Relaxed structures from a DFT study of cleavage through a sheet of W on Ir sites in the (111) plane of Ir (Fm-3m); 3.91 W per nm² or 1 per 4 primitive cells of the plane, neutral cell, cut between atomic planes 2.22 Å apart

They can include metastable forms, forms that only their symmetry keeps from distorting, and reference structures, such as a clean host or a free molecule. Many lattices were held, and may come from another functional. Learned potentials proposed many of the starting structures, and made any amorphous part.

A slab (27 Ir and 1 W atoms), relaxed in r2SCAN with the first 4 atoms held:
28
Lattice="5.4355 0 0 2.7177 4.7073 0 0 0 25.8" pbc="T T F"
Ir 1.36 0.784 12.907
Ir 4.077 0.784 12.907
Ir 2.718 3.137 12.907
Ir 5.436 3.137 12.907
Ir 1.36 0.784 6.298
Ir 4.077 0.784 6.302
Ir 2.719 3.137 6.302
Ir 5.436 3.137 6.302
Ir 2.719 1.568 8.462
Ir 5.436 1.568 8.462
Ir 4.077 3.921 8.462
Ir 6.795 3.922 8.461
Ir 1.36 2.354 10.674
Ir 4.077 2.353 10.68
Ir 2.718 4.706 10.674
Ir 5.437 4.706 10.674
Ir 2.72 1.569 15.147
Ir 5.435 1.569 15.147
Ir 4.077 3.92 15.147
Ir 6.795 3.922 15.072
Ir 0.008 0.003 17.379
Ir 2.711 0.003 17.379
Ir 1.36 2.345 17.379
Ir 4.077 2.353 17.372
W 1.36 0.784 19.503
Ir 4.077 0.805 19.537
Ir 2.737 3.127 19.537
Ir 5.418 3.127 19.537

A periodic cell of the crystal with a sheet of the guest (Ir27W), relaxed in r2SCAN:
{"group": "R-3m", "cell": {"a": 5.435, "c": 46.753}, "sites": [["Ir", "6c", 0, 0, 0.1429], ["Ir", "6c", 0, 0, 0.2856], ["Ir", "6c", 0, 0, 0.4297], ["Ir", "9e", 0, 0.5, 0], ["Ir", "18h", 0.0001, 0.5, 0.4284], ["Ir", "18h", 0.0002, 0.5001, 0.8571], ["Ir", "18h", 0.0008, 0.5004, 0.7139], ["W", "3a", 0, 0, 0]]}
